First-principles data

With HSE06 hybrid DFT, we obtain for an O vacancy near the interface of amorphous SiO2 on β-Ga2O3(010) (1.5 Å into the amorphous SiO2 from interface 1, at a site bonded to 2 Si) (remark: one site in one model; a metastable level; includes a wider rearrangement of the stack; this method missed its lab check; includes rebonding) a vertical level above valence band of β-Ga2O3 (charge +1 to +2) of 0.92 eV, a Franck-Condon relaxation energy in charge state +2 after the vertical transition from +1 of 2.04 eV and a mass-weighted structural difference between the equilibrium geometries in charge states +2 and +1 of 4.4 amu^½ Å.